DFT results

| crystal | space group | theory | V/N [Å3/atom] |
|---|---|---|---|
| CsAuCl2 | P4/mmm | r2SCAN+rVV10 | 37.2 |